compound	system	theory	remark	result
bare Cu2O(111)	Ru atom (bonded to 10 C) of intact adsorbed Ru(EtCp)2, coverage 0.81 per nm²	r2SCAN on r2SCAN+rVV10 geometries	another termination may be more stable; the surface is metastable, as it has a lower form	Ru Bader charge (ground state) 0.60 e
0.25 ML O(hcp)/Ru(0001)-(2×2)	surface Ru atom (bonded to 9 Ru, and to C of the adsorbate; 1.2 Å below the adsorbate-free surface's top heavy atom) beside the adsorbed product of the step InMe3 → InMe2* + Me*, adsorbed at an areal density of 0.99/nm²	r2SCAN on r2SCAN+rVV10 geometries	the product may have lower forms	Ru Bader charge (ground state) 0.13 e; Bader charge on core-ionised Ru, counting the hole's positive charge -0.20 e